We ran SCAN+rVV10 on Y2TiAlC [P4/mmm] (remark: doubtful: the cell and its end members may not have kept one structure) and found that its energy of mixing from Y3AlC and Ti3AlC in the Pm-3m structure is 107.0 meV/atom.